ilmenite-type magnesium metastannate, -1% biaxial strain in the (0001) plane by DFT-PBEsol -> atomic volume 11 Å^3/atom